Calculated properties

a-Ta2O5 with a surface OH coverage of 4.7 per nm², reaction EtOH → OEt* + H* (by O-H scission; EtOH = ethanol), 1.27 nm² cell, gas at 10 Pa; transition-state theory on HSE06-D3(BJ)//r2SCAN+rVV10 (remark: r2SCAN+rVV10 missed its lab check on sticking probabilities; a lower path may exist; one patch of a glass that a learned potential made; the product can fall back, so it assumes a further step that takes 1 s; the slab has a lower form; with estimated vibrations); log10 of the net rate per site in s⁻¹, ignoring competing reactions (150 °C) -2.2; log10 of the net rate per site in s⁻¹, ignoring competing reactions (250 °C) -4.2; log10 of the net rate per site in s⁻¹, ignoring competing reactions (350 °C) -5.7; log10 of the net rate per site in s⁻¹, ignoring competing reactions (450 °C) -6.8
bare Co(0001), HfCl4 adsorbed on a full inhibitor layer of bis(dimethylamino)dimethylsilane (bound by SiMe2(NMe2)2 → SiC6H17N2* + ½ H2; 0.7 per nm²), 1.47 nm² cell, gas at 10 Pa; transition-state theory on optB88-vdW//r2SCAN+rVV10 (remark: not checked against measurements; with estimated vibrations); log10 of the equilibrium fractional coverage by the intact molecule, ignoring reactions (250 °C) 0.0
gas-phase dissociation Re(NMe2) → Re + NMe2; CCSD(T)//ωB97X-D3(BJ) (remark: not checked against measurements); bond dissociation energy at 0 K 2.12 eV
F–I pair (neutral atoms, isolated), lowest electronic state found, positive if the I end is positive; scalar-relativistic r2SCAN; dipole moment (0.2 Å apart) 3.91 D; dipole moment (0.25 Å apart) 3.28 D; dipole moment (0.3 Å apart) 4.42 D; dipole moment (0.35 Å apart) 2.79 D; dipole moment (0.4 Å apart) 2.37 D; dipole moment (0.45 Å apart) 2.63 D
wurtzite GaN with 16.7% Sc on the cation sublattice, (0001) film at -3% biaxial strain, one quasi-random Ga40Sc8N48 cell, single domain; DFT-LDA (remark: not checked against measurements); piezoelectric constant e33 0.59 C/m²; piezoelectric constant e31 -0.69 C/m²; piezoelectric constant e15 -0.49 C/m²; piezoelectric constant e31,f of a clamped film -0.89 C/m²
anatase TiO2:Zr (5 Zr_Ti per 8 f.u.), one quasi-random cell, stress-free, space group P2, the ideal anatase cell's axes a ≤ b; GGA-PBEsol (remark: not checked against measurements; includes local shifts around the defects); mean polar displacement of Ti along a 0.004 Å; mean polar displacement of Ti along b 0.004 Å; mean polar displacement of Ti along c 0.000 Å; ionic polarization from formal charges 0.1 μC/cm²
beta-hafnium tetrafluoride; optB88-vdW//rev-vdW-DF2 (remark: not checked against measurements; has imaginary modes); harmonic enthalpy of formation at 298 K (from solid Hf and F2 gas at 1 bar) -3.929 eV/atom
chlorine-on-oxygen substitutional defect in amorphous indium-gallium-zinc oxide (In:Ga:Zn molar ratio of 3:1:1), charge +1, as a chloride ion, with Cl bonded to Zn at 2.30 Å, In at 2.48 Å, Zn at 2.56 Å; r²SCAN (remark: a learned potential made the glass); highest harmonic wavenumber of the defect's atoms, with the host held 307 cm-1; Bader charge of that Cl -0.63 e